First-principles data

At the r²SCAN+rVV10 level, CsTi3Te3 (P63/m) shows a density of 5.07 g/cm³, an energy above competing phases of -25 meV/atom, a cohesive energy of 4.23 eV/atom and a states at Fermi level of 0.30 per eV per atom.
At the r²SCAN+rVV10 level, CaBi2 (Cmmm) shows a density of 8.25 g/cm³, an energy above competing phases of 22 meV/atom, a cohesive energy of 3.04 eV/atom and a states at Fermi level of 0.34 per eV per atom.
At the GGA-PBEsol level, Li6Pd2H7 (Fm-3m) shows a density of 3.55 g/cm³, an energy above competing phases of 45 meV/atom and a states at Fermi level of 0.10 per eV per atom.
According to r²SCAN+U, LiNiAsO4 (P2/c) has a density of 5.10 g/cm³ and an energy above competing phases of 152 meV/atom.
According to GGA-PBEsol, ThPt4Si (P6/mmm) has a density of 16.36 g/cm³, an energy above competing phases of 129 meV/atom and a states at Fermi level of 0.43 per eV per atom.
At the r²SCAN+rVV10 level, InS (R-3m) shows a density of 4.61 g/cm³, an energy above competing phases of 18 meV/atom and a cohesive energy of 3.55 eV/atom. Experiment gives InS (Pnnm) a density of 5.18 g/cm³.
According to r²SCAN+rVV10, CoSn3F3 (R3m) has a density of 6.49 g/cm³ and a cohesive energy of 4.10 eV/atom.
At the GGA-PBEsol level, Ca2Mo2C3 (C2/m) shows a density of 4.82 g/cm³, an energy above competing phases of 159 meV/atom and a states at Fermi level of 0.50 per eV per atom.
At the GGA-PBEsol level, VW3 (Fm-3m) shows a density of 16.69 g/cm³, an energy above competing phases of -1 meV/atom and a states at Fermi level of 0.43 per eV per atom.
According to r²SCAN, SrLaFeMoO6 (P21) has a density of 6.32 g/cm³, an energy above competing phases of 36 meV/atom, a cohesive energy of 6.01 eV/atom and a states at Fermi level of 0.19 per eV per atom.
At the r²SCAN+rVV10 level, ScS (scandium monosulfide) (P63/mmc) shows a density of 3.58 g/cm³, an energy above competing phases of 63 meV/atom, a cohesive energy of 5.75 eV/atom and a states at Fermi level of 0.54 per eV per atom. In experiments on ScS (Fm-3m), the density is 3.59 g/cm³ (pycnometry).
At the r²SCAN+rVV10 level, YAg3Te3 (P-31m) shows a density of 6.91 g/cm³, an energy above competing phases of 16 meV/atom and a cohesive energy of 3.67 eV/atom.
At the optB86b-vdW level, RbTlSnTeS2 (Pnma) shows a density of 5.04 g/cm³ and an energy above competing phases of 62 meV/atom.
At the revTPSS level, Sc3ZrAu4 (Im-3m) shows a density of 10.93 g/cm³ and a states at Fermi level of 0.84 per eV per atom.
At the r²SCAN level, Fe4AlSi3 (P4/mmm) shows a density of 6.69 g/cm³, an energy above competing phases of 1 meV/atom, a cohesive energy of 4.83 eV/atom and a states at Fermi level of 0.26 per eV per atom.
According to r²SCAN, BaPO3F (barium monofluorophosphate) (Pnma) has a density of 4.32 g/cm³, an energy above competing phases of -17 meV/atom and a cohesive energy of 5.57 eV/atom.
According to r²SCAN, Co3NiB4 (Pm) has a density of 7.56 g/cm³, an energy above competing phases of 6 meV/atom, a cohesive energy of 5.73 eV/atom and a states at Fermi level of 0.37 per eV per atom.
At the r²SCAN level, TiNi2Ga2 (P-3m1) shows a density of 7.26 g/cm³, an energy above competing phases of 74 meV/atom, a cohesive energy of 4.37 eV/atom and a states at Fermi level of 0.22 per eV per atom.
At the r²SCAN level, Sm2IrO6 (I41/a) shows a density of 7.89 g/cm³, an energy above competing phases of 90 meV/atom and a states at Fermi level of 0.00 per eV per atom.
According to r²SCAN, ReIrB2 (Imm2) has a density of 15.77 g/cm³, an energy above competing phases of 100 meV/atom, a cohesive energy of 7.04 eV/atom and a states at Fermi level of 0.50 per eV per atom.
At the r²SCAN+rVV10 level, NbSbO4 (Pna21) shows a density of 5.77 g/cm³, an energy above competing phases of -37 meV/atom and a cohesive energy of 5.81 eV/atom. In experiments on it, the density is 5.68 g/cm³ (stibiocolumbite).
At the r²SCAN+rVV10 level, SbSe2 (P-3m1) shows a density of 5.83 g/cm³, a cohesive energy of 2.92 eV/atom and a states at Fermi level of 0.523 per eV per atom.
According to r²SCAN+U, FeMoO3 (C2/m) has a density of 5.43 g/cm³ and an energy above competing phases of 24 meV/atom.
At the r²SCAN level, Pt4InBi3 (P-6m2) shows a density of 14.19 g/cm³, an energy above competing phases of 12 meV/atom, a cohesive energy of 4.36 eV/atom and a states at Fermi level of 0.40 per eV per atom.
According to r²SCAN, Ti3Nb2Al (Cmmm) has a density of 5.74 g/cm³, a cohesive energy of 5.21 eV/atom and a states at Fermi level of 0.909 per eV per atom.
At the r²SCAN level, K2Cr3Hf4Si3O24 (C2) shows a density of 4.10 g/cm³, an energy above competing phases of 62 meV/atom and a cohesive energy of 6.12 eV/atom.
At the r²SCAN+rVV10 level, Ba3BiN (R-3m) shows a density of 6.27 g/cm³, an energy above competing phases of 17 meV/atom and a cohesive energy of 3.87 eV/atom.
At the r²SCAN level, Li3Pd4Be16Al (I-42m) shows a density of 4.46 g/cm³, an energy above competing phases of -11 meV/atom, a cohesive energy of 3.90 eV/atom and a states at Fermi level of 0.18 per eV per atom.
At the r²SCAN level, ScZr2N3 (P63mc) shows a density of 6.30 g/cm³, an energy above competing phases of 5 meV/atom, a cohesive energy of 7.00 eV/atom and a states at Fermi level of 0.13 per eV per atom.
At the GGA-PBEsol level, LuScSe2 (P4/mmm) shows a density of 7.61 g/cm³, an energy above competing phases of 23 meV/atom and a states at Fermi level of 0.55 per eV per atom.
At the r²SCAN level, NbRe2B (Cmcm) shows a density of 15.08 g/cm³, an energy above competing phases of 22 meV/atom, a cohesive energy of 7.36 eV/atom and a states at Fermi level of 0.25 per eV per atom.
According to r²SCAN, AcZn2 (P63/mmc) has a density of 7.78 g/cm³, an energy above competing phases of 7 meV/atom, a cohesive energy of 2.48 eV/atom and a states at Fermi level of 0.68 per eV per atom.